1. (100)-oriented TiTaSi4 surface (space group Pmma), film thickness 7.1 Å: LDA surface energy per unit area 1.75 J m-2
2. (100)-oriented Ca3GaAl2Sb surface (space group Imm2), film thickness 10.8 Å: SevenNet-l3i5 (machine-learned potential) surface energy per unit area 0.58 J m-2
3. Zn2SSe (space group P3m1), (11-20) surface, 7.8 Å film: SevenNet-l3i5 (machine-learned potential) surface energy per unit area 0.33 J m-2
4. (11-20)-oriented RuNi surface (space group R-3m), film thickness 9.1 Å: CHGNet 0.3.0 (machine-learned potential) surface energy per unit area 1.82 J m-2